Computed values

Calculations on an O atom (in HORu; bonded to H and Ru; accepting an H bond from O) of the adsorbed product of the step O-Ru(EtCp)* + H2O + H2O → O-Ru(OH)* + EtCpH + H2O (earlier: Ru(EtCp)(dmpd) binds at O-H and loses dmpd as Hdmpd; dmpd = 2,4-dimethylpentadienyl) on α-cristobalite SiO$_2$(101) with 4.9 Q³ silanols/nm² (θ = 0.61 nm⁻²) with PBEsol ΔSCF on r²SCAN+rVV10 geometries (remark: its lab check passed, but had no case like this; the product may have lower forms) yield a binding energy E$_b$ of the oxygen 1s level with respect to the vacuum level of the surface without adsorbates (calibrated to one measured line) of 537.86 eV and an O 1s binding energy shift relative to the substrate peak of -0.08 eV.